Simulation summary

Crystal; Symmetry; Case; Theory; Result
AgCuF₆; No. 149; [112̄0]–[11̄00] shear strain: +2.4%; PET-OMat-S (machine-learned potential); "ΔE vs. the undeformed cell 0.531 meV/atom; τ_shear 0.555 GPa"
GaAlAsSb; P3m1; -; PBEsol; incompressibility 61 GPa
NaCu3TiS4; P-43m; -; HSE06; calculated electronic band gap 2.8 eV
SrPdCu₂; No. 166; in the unit cell of SrAgCu₂; PBEsol; "ab-plane electron-phonon resistivity at 300 K 6.185 μΩ cm; ρph(300 K) along c 24.45 μΩ cm; electron-phonon coupling constant λ 0.235; electron mean free path (EMFP) at 300 K 15.42 nm"